DFT results

When Cd at the Sn position in tetragonal rutile tin dioxide (total magnetization (μB): 1 for q = -1, 0 for q = -2) is calculated with HSE06 (remark: such values missed their lab check), the emission FWHM at 0 K for electron capture in charge state -1 is 0.46 eV and the PL band width W(0 K) for hole capture by the -2 state is 0.42 eV. When a pair made of C at the Si position and an O vacancy in α-quartz silica (P3221, No. 154) (total magnetization (μB): 1 for q = -1, 0 for q = -2) is calculated with r2SCAN (remark: it has rearranged away from the named sites; one charge would lose its carrier to a band; such values missed their lab check), the PL band width W(0 K) for hole capture by the -2 state is 0.62 eV. When a pair made of Fe at the Ga position and a Ga vacancy in wurtzite gallium nitride (P63mc, No. 186) (total spin moment of 6 μB in the -2 charge state and 5 μB in the -3 charge state, with a metastable structure in the -3 charge state) is calculated with DD-r²SCAN (remark: the spin is unsure; such values missed their lab check), the PL band width W(0 K) for hole capture by the -3 state is 0.39 eV. We ran HISS on a pair made of Y at the Al position and an O vacancy in α-alumina (R-3c, No. 167) (total spin moment of 0 μB in the +2 charge state and 1 μB in the +1 charge state, with a metastable structure in the +1 charge state) (remark: such values missed their lab check) and found that its emission FWHM at 0 K for electron capture in charge state +2 is 0.76 eV and its PL band width W(0 K) for hole capture by the +1 state is 0.78 eV. When a pair made of Zr at the Ga position and an O vacancy in beta-gallium oxide (C2/m, No. 12) (on the 6-fold O-coordinated Ga site (mean Ga–O 2.00 Å) and the 4-fold Ga-coordinated O site (mean O–Ga 2.01 Å), magnetic moment 1 μB in the +2 charge state and 0 μB in the +1 state, metastable configuration for charges +2 and +1) is calculated with HISS (remark: one charge is never the lowest (negative U); the pair isn't bound at some charges; such values missed their lab check), the emission FWHM at 0 K for electron capture in charge state +2 is 0.51 eV. When a pair made of Cl at the C position and vanadium at the Si position in 4H-silicon carbide (on the quasi-cubic site of C and the quasi-cubic site of Si, net spin 3 μB at charge +1 and 2 μB at charge 0) is calculated with r2SCAN (remark: the spin is unsure; such values missed their lab check), the PL band width W(0 K) for hole capture by the 0 state is 0.43 eV. When a pair made of Mg at the Zn position and N at the O position in IGZO (InGaZnO4) (P2/m, No. 10) (ordered-cation cell, O site, neighbours 2 Ga + 2 Zn, d_avg = 1.99 Å, M = 2 μB (q = +3), M = 1 μB (q = +2), metastable at q = +3) is calculated with DD-r²SCAN (remark: one charge is never the lowest (negative U); the pair isn't bound at some charges; such values missed their lab check), the emission FWHM at 0 K for electron capture in charge state +3 is 0.59 eV. We ran HISS on F on O's site in rutile TiO2 (P42/mnm) (net spin 0 μB at charge +1 and 1 μB at charge 0) (remark: depends on the cell's size; the host also self-traps holes; such values missed their lab check) and found that its PL band width W(0 K) for hole capture by the 0 state is 0.60 eV.